With GLLB-SC, we obtain for YGa2Al3N6 in P3m1 (+2% biaxial strain in the (11-20) plane) an electron effective mass m* of 0.26 m0. Calculations on YAgGe in P-62m (-2% uniaxial strain along [11-20]) with DFT-r2SCAN yield a V/N of 20 Å³ per atom.